Formula & Space group & Method & Mean electron effective mass [m_e] \\
\hline
GaInO3 & R3c & LDA & 0.16 \\